Simulation summary

Formula & Space group & System & Method & Work function [eV] \\
\hline
Li2Mg3Si2 & R-3m & (01-12) surface & DFT (r2SCAN) & 2.88 \\
GaZr2N & No. 194 & (10-11) surface plane & DFT (r2SCAN) & 3.78 \\
PtMg2Si & No. 194 & (0001) surface plane & DFT (r2SCAN) & 2.08 \\
AuY3 & No. 62 & (010) surface plane & DFT (r2SCAN) & 2.83 \\
Ti2Ta3W & P-1 & (21-1) surface & DFT (r2SCAN) & 4.71 \\
Cu3AsTe4 & No. 121 & (102) surface plane & r2SCAN+rVV10 & 5.14 \\
PtErSi & No. 62 & (101) surface plane & DFT (r2SCAN) & 3.14 \\
EuZnGe & P63/mmc & (11-24) surface & DFT (r2SCAN) & 3.51 \\
Ti2Ni & I4/mmm & (105) surface, no spin & DFT (r2SCAN) & 3.97 \\
Y3ZnN & Pnma & (100) surface & DFT (r2SCAN) & 2.58 \\
Sn4Co8Y3 & No. 186 & (10-10) surface plane & DFT (r2SCAN) & 2.99 \\
Mn3W2Si & No. 194 & (11-22) surface plane & DFT (r2SCAN) & 4.00 \\
B2 ZnAu & - & (211) surface plane & DFT (r2SCAN) & 4.72 \\
Bi2Ag2La & No. 63 & (151) surface plane & r2SCAN+rVV10 & 4.12 \\
Ti3Al5 & Pmmm & (112) surface & DFT (r2SCAN) & 4.44 \\
Nb3Al2 & P4/mbm & (211) surface & DFT (r2SCAN) & 4.40 \\
GaFe6 & No. 166 & (10-10) surface plane & DFT (r2SCAN) & 4.09 \\
Ga2Rb3As2 & No. 71 & (001) surface plane & DFT (r2SCAN) & 1.24 \\
YFe2Ga & Pmma & (001) surface & DFT (r2SCAN) & 3.44 \\
Th2YSi2 & No. 127 & (210) surface plane & DFT (r2SCAN) & 3.61 \\
Ti5Ga2N3 & No. 166 & (01-12) surface plane & DFT (r2SCAN) & 3.68 \\
Sc3SiTe2 & No. 12 & (10-1) surface plane & r2SCAN+rVV10 & 3.71 \\
FeMnGe2 & No. 4 & (102) surface plane & DFT (r2SCAN) & 4.41 \\
In3ZnZr2 & No. 65 & (010) surface plane & DFT (r2SCAN) & 4.00 \\
Mn2MoB4 & No. 71 & (013) surface plane & DFT (r2SCAN) & 3.96 \\
C15 Mo2Zr & No. 227 & (100) surface plane & DFT (r2SCAN) & 3.76 \\
ZnTc2Zr3 & No. 164 & (10-13) surface plane & DFT (r2SCAN) & 3.99 \\
Fe9LaSi4 & No. 140 & (001) surface plane & DFT (r2SCAN) & 3.21 \\
PbRhMn2 & No. 119 & (112) surface plane & DFT-PBEsol & 4.32 \\
NaCl-type manganese mononitride & - & (211) surface plane & DFT (r2SCAN) & 4.70 \\
Cr2BaAs2 & No. 139 & (105) surface plane & DFT (r2SCAN) & 3.24 \\
SmGa2 & P6/mmm & (11-22) surface & DFT (r2SCAN) & 3.90 \\